Computed values

[PET-MAD-S 1.6 (machine-learned potential)] beta-Sn3N4 (P63/m): bulk elastic modulus = 117 GPa [lab value: Sn3N4 (γ, spinel, Fd-3m): bulk modulus = 149 GPa (equation of state)]